## gaseous CHF3, name: trifluoromethane
CCSD(T)//ωB97X-D3(BJ) results
remark: not checked against measurements; the ion is at best metastable
adiabatic electron affinity (optimised anion fragmented but still loosely held together): -0.96 eV
VDE (fragmented anion, loosely held together): 3.36 eV

## gaseous TiCl3(acac), name: (acetylacetonato)trichlorotitanium
ωB97M-V//ωB97X-D3(BJ) results
remark: not checked against measurements; far from the other functionals
adiabatic electron affinity EA_ad: 2.56 eV
first VDE of the corresponding monoanion: 3.06 eV

## gaseous AlH2(PMe3), name: dihydrido(trimethylphosphine)aluminium
ωB97M-V//ωB97X-D3(BJ) results
remark: not checked against measurements
adiabatic electron affinity EA_ad: 0.61 eV

## gaseous HfCl(NMe2)3, name: chlorotris(dimethylamido)hafnium
PBE0-D3(BJ)//ωB97X-D3(BJ) results
remark: not checked against measurements; the ion is at best metastable; a dipole-bound anion wouldn't show in this basis
adiabatic electron affinity EA_ad: -0.40 eV

## gaseous Ta(NMe2)3, name: tris(dimethylamido)tantalum
r2SCAN-D4//ωB97X-D3(BJ) results
remark: not checked against measurements; the ion is at best metastable
adiabatic electron affinity EA_ad: -0.02 eV
first VDE of the corresponding monoanion: 0.18 eV

## gaseous RhF, name: rhodium monofluoride
r2SCAN-D4//ωB97X-D3(BJ) results
remark: not checked against measurements; an electronic state is unsure; a ground state's spin is unsure
adiabatic electron affinity EA_ad: 1.43 eV

## gaseous Hf(NMe2)3(NEtMe), name: tris(dimethylamido)(ethylmethylamido)hafnium
ωB97M-V//ωB97X-D3(BJ) results
remark: not checked against measurements; the ion is at best metastable
adiabatic electron affinity EA_ad: -0.72 eV
first VDE of the corresponding monoanion: 0.42 eV

## gaseous BMe(NH2), name: amido(methyl)boron
PBE0-D3(BJ)//ωB97X-D3(BJ) results
remark: not checked against measurements; more diffuse functions might bind the anion more
adiabatic electron affinity EA_ad: -0.14 eV
first VDE of the corresponding monoanion: 0.06 eV

## gaseous Al(iPr)Cl2, name: dichloro(isopropyl)aluminium
ωB97M-V//ωB97X-D3(BJ) results
remark: not checked against measurements
adiabatic electron affinity EA_ad: 0.79 eV
first VDE of the corresponding monoanion: 1.81 eV

## gaseous CrI, name: chromium monoiodide
PBE0-D3(BJ)//ωB97X-D3(BJ) results
remark: not checked against measurements; a ground state's spin is unsure
adiabatic electron affinity EA_ad: 1.38 eV

## gaseous TiCpCl, name: chloro(cyclopentadienyl)titanium
ωB97M-V//ωB97X-D3(BJ) results
remark: not checked against measurements; a ground state's spin is unsure
adiabatic electron affinity EA_ad: 0.47 eV
first VDE of the corresponding monoanion: 0.49 eV

## gaseous Ti(SH)2, name: bis(sulfanyl)titanium
r2SCAN-D4//ωB97X-D3(BJ) results
remark: not checked against measurements; a ground state's spin is unsure
adiabatic electron affinity EA_ad: 1.16 eV

## gaseous HN3, name: hydrazoic acid
B2GP-PLYP-D3(BJ)//ωB97X-D3(BJ) results
remark: the ion is at best metastable
adiabatic electron affinity EA_ad: -0.22 eV

## gaseous HfCpH2, name: (cyclopentadienyl)dihydridohafnium
r2SCAN-D4//ωB97X-D3(BJ) results
remark: not checked against measurements; a ground state's spin is unsure
adiabatic electron affinity EA_ad: 0.39 eV
first VDE of the corresponding monoanion: 0.46 eV

## gaseous CoOCl2, name: dichlorooxocobalt
r2SCAN-D4//ωB97X-D3(BJ) results
remark: not checked against measurements; the double hybrid and the other functionals disagree
adiabatic electron affinity EA_ad: 3.93 eV

## gaseous SiF3(NEt2), name: (diethylamino)trifluorosilane
r2SCAN-D4//ωB97X-D3(BJ) results
remark: not checked against measurements; the ion is at best metastable; a dipole-bound anion wouldn't show in this basis
adiabatic electron affinity EA_ad: -0.61 eV

## gaseous SiCl(CO), name: carbonylchlorosilicon
ωB97M-V//ωB97X-D3(BJ) results
remark: not checked against measurements
adiabatic electron affinity EA_ad: 1.60 eV

## gaseous MnBr(CO), name: bromo(carbonyl)manganese
r2SCAN-D4//ωB97X-D3(BJ) results
remark: not checked against measurements; the ion may have a lower form
adiabatic electron affinity EA_ad: 1.53 eV
first VDE of the corresponding monoanion: 1.76 eV

## gaseous Ir(acac)3, name: tris(acetylacetonato)iridium
ωB97M-V//ωB97X-D3(BJ) results
remark: not checked against measurements; the ion is at best metastable
adiabatic electron affinity EA_ad: -0.08 eV
first VDE of the corresponding monoanion: 0.21 eV

## gaseous CrO, name: chromium monoxide
r2SCAN-D4//ωB97X-D3(BJ) results
remark: not checked against measurements; a ground state's spin is unsure
adiabatic electron affinity EA_ad: 1.25 eV
first VDE of the corresponding monoanion: 1.32 eV

## gaseous tBuCl, name: tert-butyl chloride
r2SCAN-D4//ωB97X-D3(BJ) results
remark: not checked against measurements
adiabatic electron affinity (optimised anion fragmented but still loosely held together): 0.51 eV
VDE (fragmented anion, loosely held together): 2.94 eV

## gaseous c-C5HF7, name: 1,3,3,4,4,5,5-heptafluorocyclopentene
PBE0-D3(BJ)//ωB97X-D3(BJ) results
remark: this method's mean absolute error is over its lab check's limit
adiabatic electron affinity EA_ad: 0.64 eV

## gaseous LaFCl, name: chlorofluorolanthanum
ωB97M-V//ωB97X-D3(BJ) results
remark: not checked against measurements
adiabatic electron affinity EA_ad: 1.11 eV

## gaseous SiFCl2I, name: dichlorofluoroiodosilane
ωB97M-V//ωB97X-D3(BJ) results
remark: not checked against measurements
adiabatic electron affinity EA_ad: 1.09 eV
first VDE of the corresponding monoanion: 2.74 eV

## gaseous ZrCp(NMe2)2, name: (cyclopentadienyl)bis(dimethylamido)zirconium
B2GP-PLYP-D3(BJ)//ωB97X-D3(BJ) results
remark: not checked against measurements; a ground state's spin is unsure; more diffuse functions might bind the anion more; the ion is at best metastable
adiabatic electron affinity EA_ad: 0.12 eV
first VDE of the corresponding monoanion: 0.18 eV

## gaseous Y(iPr-fmd)2, name: bis(N,N'-diisopropylformamidinato)yttrium
r2SCAN-D4//ωB97X-D3(BJ) results
remark: not checked against measurements; a ground state's spin is unsure; more diffuse functions might bind the anion more; the ion is at best metastable
adiabatic electron affinity EA_ad: -0.25 eV
first VDE of the corresponding monoanion: 0.03 eV

## gaseous SiCl2(dmae), name: dichloro(2-dimethylaminoethoxo)silicon
ωB97M-V//ωB97X-D3(BJ) results
remark: not checked against measurements
adiabatic electron affinity (optimised anion fragmented but still loosely held together): 2.31 eV

## gaseous SiMe3, name: trimethylsilyl radical
CCSD(T)//ωB97X-D3(BJ) results
adiabatic electron affinity EA_ad: 0.91 eV

## gaseous Rh(MeCp)(cod), name: (1,5-cyclooctadiene)(methylcyclopentadienyl)rhodium
B2GP-PLYP-D3(BJ)//ωB97X-D3(BJ) results
remark: not checked against measurements; the ion is at best metastable
adiabatic electron affinity EA_ad: -0.42 eV
first VDE of the corresponding monoanion: 0.16 eV

## gaseous BCl3(PMe3), name: trichloro(trimethylphosphine)boron
ωB97M-V//ωB97X-D3(BJ) results
remark: not checked against measurements; the ion is at best metastable; a dipole-bound anion wouldn't show in this basis
adiabatic electron affinity (optimised anion fragmented but still loosely held together): -0.58 eV

## gaseous P2H4, name: diphosphane
r2SCAN-D4//ωB97X-D3(BJ) results
remark: not checked against measurements; the ion is at best metastable
adiabatic electron affinity EA_ad: -0.11 eV
first VDE of the corresponding monoanion: 0.81 eV

## gaseous IrOCl3, name: trichlorooxoiridium
B2GP-PLYP-D3(BJ)//ωB97X-D3(BJ) results
remark: not checked against measurements; a ground state's spin is unsure; spin-contaminated
adiabatic electron affinity EA_ad: 3.42 eV